Calculated properties

formula; case; theory; pre-kick H-Si surface-attachment bond length [Å]; QTAIM charge of the kicked H atom prior to the kick [e]
4H-SiC(0001), with one H on each top Si atom; recoil ejection of H from the surface, kick along the outward normal to the H atom, which has 1 H-Si bond to the surface and is outermost, 0.98 nm² cell at 0 K; r²SCAN; 1.49; -0.64